| Crystal | Symmetry | Method | Result |
|---|---|---|---|
| TaVGe | Imma | PBEsol | bulk modulus 205 GPa |
| ordered Sc0.75Al0.25N | C2/m | HSE06 | calculated band gap 1.34 eV |